interstitial H near the interface of HfO2 on GaAs(110), 5.4 Å into the amorphous HfO2 from interface 1, the upper (110) face of GaAs against HfO2, bonded to 1 O at charge +1, bonded to 2 Hf at charge -1
functional: r²SCAN
remark: one site in one model; one charge is only metastable; the same calculation in HSE06 missed its lab check
(+1/-1) charge transition level above the VBM of GaAs: -0.13 eV

Ge(001)–GeO$_{2}$ interface model 2, O atom (bonded to 2 Ge at 1.72 to 1.81 Å with an angle of 117°; 2.5 Å from the defect's centre; 3.2 Å into the amorphous GeO2 from the interface) at an O dangling bond (backed by one Ge) (charge -1; 4.4 Å into the amorphous GeO2 from the interface) in a stack
functional: HSE06 ΔSCF
remark: atoms' shifts narrowly missed their lab check; one small model of the interface
O 1s core-electron binding energy shift (ΔCEBE), zeroed at the interior average of the amorphous GeO$_{2}$ film without the defect: -1.63 eV

a-In–Ga–Zn–O with cation ratio In:Ga:Zn = 4:2:3, In atom (bonded to 6 O; 3.94 Å from the defect) at an O vacancy with one H 3.5 Å away (charge -1; as H on metal; the missing O was bonded to 3 In and 1 Zn; the metals nearest to the vacant site are In at 1.9 Å, In at 2.2 Å, In at 2.2 Å, In at 2.4 Å and Zn at 2.9 Å)
functional: HSE06 on r2SCAN geometries
remark: such values missed their lab check, which had only other elements; a learned potential made the glass; it may ionize in a larger cell; metals trap two of the electrons, and in HSE06 such forms are almost never as stable as charge +1
¹¹⁵In NMR quadrupolar coupling parameter C_Q: -228 MHz

the reaction Zr(CH3C(CH2)CH3)Cl3* → ZrCl3* + CH3C(CH2)CH3* on Al-terminated D023-ZrAl3(110)
functional: RPBE//rev-vdW-DF2
remark: this method puts whole depositions too far uphill
surface reaction energy ΔE, each adsorbate in its own cell: 0.21 eV

thermal atomic layer deposition of Rh on Rh(111) using [RhCl(CO)$_{2}$]2 and Si$_{2}$H$_{6}$, doses: 10 Pa for 2 s then 100 Pa for 10 s, with 5 s purges
functional: a mean-field microkinetic model on r2SCAN+rVV10//rev-vdW-DF2 (worse than guessing on published processes)
remark: this model missed its lab check; the model has no sink for the precursor's carbon, so any that stays limits growth; some by-products' volatility is assumed; the slab's lower magnetic state isn't used; no growth of Rh, with solid Rh3Si4 favoured; that may be false, as this functional puts deposition too far uphill
net GPC (Rh, 100 °C): 0.022 atoms/nm²

clean diamond(001)-2×1, neutral Ge atom on C's site, 1.01 nm² cell
functional: r2SCAN+rVV10
remark: this method missed its lab check; includes a rearrangement of the surface
E$_{seg}$, 9th → 1st (outermost) layer (negative if favorable): -5.71 eV
third-layer segregation energy under a dimer row, referenced to the ninth layer, negative if favourable: -1.29 eV

4H-silicon carbide, beryllium dopant on a silicon site next to a magnesium dopant on a silicon site ($\mathrm{Be_{Si}}$–$\mathrm{Mg_{Si}}$), h-site Si next to h-site Si, N↑ − N↓ equivalent to 2 μB with defect charge 0 and 1 μB with defect charge -1, not the ground-state form but a metastable one at charge -1
functional: DD-r2SCAN
remark: the spin is unsure
offset ΔQ of the potential energy curve minima for charge states 0 and -1: 0.77 amu^½ Å
peak atomic displacement for the 0/-1 charge-state pair: 0.08 Å

reaction ScCp2Cl* → ScCpCl* + (Cp)* on Al/Sc-terminated Al3Sc(111) precovered with 10.3 Sc per nm², supercell area of 2.03 nm²
functional: r2SCAN+rVV10//rev-vdW-DF2
remark: the same calculation in rev-vdW-DF2 missed its lab check on clean surfaces' barriers; may include the slab's own magnetism; the program warned about an electronic state; DFT didn't follow the whole path; it binds differently on the clean surface; the clean surface's value is doubtful
ΔE$_{a}$,app (covered − clean), with gas-phase reference states: -1.76 eV